Computed values

α-cristobalite SiO2(101) with 2.4 OSiMe3 and 2.4 OH per nm², surface C atom (bonded to 3 H, and to C of the adsorbate; 2.0 Å below the adsorbate-free surface's top heavy atom) beside reacted hexafluorobutadiene (turned into C5H3F6 (with CH3 from the slab, on Si)), coverage 0.61 per nm² by HSE06 ΔSCF on r²SCAN+rVV10 geometries (remark: its lab check passed, but had no case like this; one of several forms of this termination; other products may be lower) → C 1s XPS binding energy referred to the vacuum level of the surface before adsorption and calibrated to a single measured peak 289.72 eV